Q: What does r2SCAN+rVV10 give for the (20-1) surface of PdSnSe3 [C2/m]?
A: The surface energy γ is 0.2 J/m2.

Task: estimate the r2SCAN+rVV10 result for the (10-10) surface of Ge3N4 [P31c] (remark: may be polar).
Answer: surface energy γ 2.3 J/m2